α-Al2O3(0001), clean to start with, with oxygen replaced by 2 chlorine atoms at 2.9 per nm², recoil ejection of Cl from the surface, Cl atom 0.24 Å below the topmost atom, with 2 Cl-Al bonds to the surface, 7.816 eV recoil along the outward surface normal, 1.37 nm² cell, 0 K, single trajectory
functional: r2SCAN molecular dynamics
remark: the fragment may still share charge with the slab where its flight was stopped
force on chlorine directed back towards the surface at 82.37 fs: 0.38 eV/Å